Calculated properties

We ran PBEsol on HfTaTi2N4 (I4/mmm) and found that its enthalpy of formation is -1.7 eV per atom.